DFT results

Ag2Zn4AlGaSe8 (Amm2) / HSE / mean distance from Ga to its 4 nearest neighbours 2.416 Å